rev-vdW-DF2//r2SCAN+rVV10 predicts that HfCl4 adsorbed on a full inhibitor layer of butanethiol (bound by BuSH + OH* → C4H9S* + H2O; 3.8 per nm²) on hydroxylated monoclinic HfO<sub>2</sub>(-111) surface with 2.3 terminal and 2.3 bridging OH groups per nm² (surface cell area 1.31 nm²) (remark: not checked against measurements; it binds more strongly between the inhibitors) has an adsorption energy for molecular (undissociated) adsorption, negative if favorable of -0.82 eV.